bare β-Si$_{3}$N$_{4}$ (10-10) surface, reacted acetic acid (split into C2H3O2 (on Si) and H (on N)), adsorbed at an areal density of 0.76/nm² by r²SCAN on r²SCAN+rVV10 geometries (remark: other products may be lower) => ΔE$_{vac}$ relative to the adsorbate-free surface -1.45 eV
ferroelectric LiNbO3 [R3c], Mn on Li's site by DD-RSH-CAM => nearest-neighbour Mn–O distance, charge state 0 2.09 angstrom, Mn off-site displacement, q = 0 0.04 angstrom, nearest-neighbour Mn–O distance, charge state -2 2.07 angstrom, Mn off-site displacement, q = -2 0.05 angstrom
the reaction MoO2Cl2* → MoO2Cl* + Cl* on Mo(110) precovered with 10.7 O per nm², 1.12 nm² cell by r²SCAN+rVV10//rev-vdW-DF2 (remark: the same calculation in rev-vdW-DF2 missed its lab check on clean surfaces' barriers; the layer rearranges into a higher form than its reference, and a lower one may exist; an adsorbed state may be short-lived; it may split as it lands; the layer has a lower arrangement that the search missed; the saddle has no imaginary mode on a rigid slab; DFT didn't follow the whole path) => activation energy (E$_{a}$) relative to the adsorbed reactant state 0.24 eV
CH$_{3}$OH* → CH$_{3}$* + OH* on CO-precovered Ir(111) (3.9 CO/nm²), supercell area of 1.03 nm² by RPBE//rev-vdW-DF2 (remark: the reactant is unbound in this method, so this means little) => activation energy (E$_{a}$) relative to the adsorbed reactant state 2.15 eV
bare Rh(111) substrate, ordered monolayer of the carboxylic acid C9H18O2 (R-COOH → RCOO* + ½ H2, R = octyl), 4.6 molecules/nm², 2 per cell by rev-vdW-DF2 (remark: this kind of calculation missed its lab check) => monolayer thickness d between the uppermost atoms of the uncoated substrate and of the molecules, neglecting H 10.8 angstrom
monoclinic HfO$_{2}$, Hf-site Al paired with Hf-site Sn, charge 0, spin 1/2, about C1 symmetry, nucleus: O with 1 Sn at 2.04 Å and 2 Hf at 2.07 to 2.17 Å, 2.77 Å from the atom with the most spin by DFT-HSE06 (remark: a lower, rearranged state exists) => ¹⁷O Fermi contact term -5.91 MHz, anisotropic ¹⁷O hyperfine coupling constant b (A∥ = a + 2b) -5.65 MHz, electric quadrupole interaction constant eQV_zz/h of O-17 -4.11 MHz, η 0.52, spin-up minus spin-down electron count in the atom's Voronoi cell 0.029 electrons, integrated s spin density inside the atomic PAW sphere 0.001 electrons
adsorbed Al(Me-amd) → adsorbed Al + adsorbed Me-amd on a mixed-terminated (Al/Ru) RuAl(110) slab, Me-amd: N,N'-dimethylacetamidinate by harmonic transition-state theory on optB88-vdW//rev-vdW-DF2 (remark: the same calculation in rev-vdW-DF2 missed its lab check on barriers; DFT didn't follow the whole path) => log10 of the rate constant of the forward reaction in s⁻¹ at 200 °C 1.8, log10 of the rate constant of the forward reaction in s⁻¹ at 300 °C 3.2, log10 of the rate constant of the forward reaction in s⁻¹ at 400 °C 4.3, log10 of the backward rate constant in site⁻¹ s⁻¹ at 300 °C and unit coverages 7.8
NbSi$_{2}$ [P6$_{2}$22], Nb-site Ca, element-rich limits at μ$_{i}$ = μ$_{i}$(pure element) or where a vacancy formation energy reaches zero, other compounds neglected by DFT-r2SCAN (remark: not checked against measurements) => Ca impurity formation energy in the Nb-rich limit, referenced to bulk Ca 3.31 eV, Ca impurity formation energy in the Si-rich limit, referenced to bulk Ca 1.70 eV
reaction Co(iPr-amd)2* → Co(CH3CH(CH2)NC(CH3)NCH(CH3)CH3)(iPr-amd)* + H* on Co/Si-terminated CoSi(100) precovered with 5.1 Cl per nm², 1.56 nm² cell, iPr-amd: N,N'-diisopropylacetamidinate by rev-vdW-DF2 (remark: the surface itself rearranges; the layer rearranges into a higher form than its reference, and a lower one may exist) => length of the breaking C-H bond in the transition state 1.65 angstrom, TS imaginary mode frequency with a frozen slab (absolute value) 784 cm⁻¹, net atomic Bader charges summed over the adsorbate in the transition state -0.97 e, ΔE$_{ZPE}$‡ for the forward reaction -0.04 eV
amorphous oxide with a metal composition of In:Ga:Zn = 1:1:2, O atom (bonded to 1 In, 1 Ga and 1 Zn at 1.85 to 2.10 Å) (the higher in coupling of 2 such), defect-free quenched configuration #7 by HSE06 on r²SCAN geometries (remark: such values missed their lab check; a learned potential made the glass) => C_Q(¹⁷O) 5.64 MHz
diffusion of the pair of substitutional P and a vacancy on Si sites in bulk C54 TiSi2 by RPBE (remark: the same calculation in r2SCAN missed its lab check) => diffusion barrier 0.60 eV
bare Ru(0001), surface Ru atom (bonded to H and 9 Ru, and to C of the adsorbate; level with the adsorbate-free surface's top heavy atom) beside intact adsorbed W(NtBu)2(NMe2)2, coverage 0.63 per nm² by r²SCAN on r²SCAN+rVV10 geometries (remark: partly dissociated, with a bond stretched by over 18%; at best metastable, as a reacted form is lower) => Ru Bader charge (ground state) 0.03 e, Bader charge of Ru with the core hole (hole charge included) -0.24 e